{"formula": "amorphous InGaZnO4 with 6.9 OH per nm²", "case": "band of the W-O stretch of O bonded to Ga and W (mixed with the Ga-O stretch of O bonded to Ga and W; one mode per cell) at the reacting site before the step O-WF5* + H2O → O-WF4(OH)* + HF (earlier: WF6 binds at O-H and loses F as HF), 1.2 nm² cell", "xc": "r2SCAN+rVV10", "remark": "one small patch, and a learned potential made the glass", "⟨d⟩ of the stretching bonds [Å]": 1.797, "Cartesian force constant of the bonded pair projected onto the bond axis [eV/Å²]": 29.9, "contribution of the assigned motion to the band [%]": 74}
{"formula": "fluorinated wurtzite ZnO(0001), with 5.6 bridging F per nm²", "case": "band of the symmetric Zn-F stretch of F bonded to three Zn (6 modes per cell), 1.1 nm² cell", "xc": "rev-vdW-DF2", "remark": "such values missed their lab check in r2SCAN+rVV10; the slab has an unscreened polarization field; less sure, as it couples to atoms that were held", "harmonic freq. (intensity-weighted avg.) [cm-1]": 353}
{"formula": "amorphous Ga-Zn-O with Ga:Zn = 1:1", "case": "Zn atom (with a share of the trapped electrons; neighbours O at 1.95, 2.09 and 2.14 Å; H at 2.18 Å; nearest metal Ga at 2.47 Å; 2.08 Å from the defect) at an O vacancy holding one H (charge -1; as H on metal; the missing O was bonded to 2 Ga and 1 Zn; nearest metals Ga at 1.9 Å, Zn at 2.1 Å, Ga at 2.6 Å, Zn at 3.0 Å and Zn at 3.1 Å)", "xc": "r2SCAN", "remark": "a learned potential made the glass; metals trap two of the electrons", "change in s-orbital occupation in the atomic sphere relative to the same atom in the defect-free structure": 0.06}
{"formula": "H-capped Si(111) (every first-layer Si bearing a single H)", "case": "ordered monolayer of the alkene C8H7F9 (Si-H* + R-CH=CH2 → Si-CH2CH2R*, R = 1H,1H,2H,2H-perfluorohexyl)", "xc": "BEEF-vdW on rev-vdW-DF2 geometries", "remark": "this kind of calculation missed its lab check", "packing density with the lowest energy per molecule among 2.23, 2.61 and 3.13 [molecules/nm²]": 2.23}
{"formula": "an O vacancy in amorphous In-Ga-Zn oxide (In:Ga:Zn = 1:2:1)", "xc": "DD-PBE0", "remark": "a learned potential made the glass; not checked against measurements", "σ[ε(+2/0)] over sites, any downhill hops included for each charge state [eV]": 0.31}
{"formula": "SnS2/Ga2S3 heterobilayer with polar α-In2Se3-type Ga2S3", "case": "commensurate 1×1/1×1 heterobilayer, strain applied to the polar layer, whose dipole points at SnS2 on its 4-fold coordinated face", "xc": "optB86b-vdW", "remark": "not checked against measurements; this method probably binds layers somewhat too strongly", "binding energy between the layers [meV Å⁻²]": 19.61}
{"formula": "the reaction CH3C(O)CHC(CH2)O* → CH2C(O)CHC(CH2)O* + H* on Ir(100)", "xc": "RPBE//rev-vdW-DF2", "ETS − EIS, with the adsorbed reactant as initial state [eV]": 0.66}
{"formula": "complex of Te_S and an adjacent in-plane V_S in a free-standing 2H-phase MoS2 monolayer", "xc": "HSE06", "remark": "such sites, shapes and spins missed their lab check", "N_↑ − N_↓ (q = -1) [Bohr magnetons]": 1, "nearest-neighbor distance of the Te atom (to Mo) in the -1 charge state [Å]": 2.68, "q_Bader(Te), charge state -1 [e]": -0.18}